Compound & Space group & Case & Theory & Remark & Defect–dislocation interaction energy at defect charge q = 0, with attraction counted as positive [eV] \\
\hline
hexagonal silicon carbide & P6$_3$mc, hexagonal & Ge_Si at an a-type edge threading dislocation, polytype 4H, 1/3⟨11-20⟩(1$\bar{1}$00) slip system, ξ = [0001], minimum-energy core among those found, linear defect density of 1 per 10.1 Å & HSE06 on r2SCAN geometries & the same calculation in r2SCAN missed its lab check in Si; may not be converged with the cell's size; a better reconstructed core would probably bind less & 0.60 \\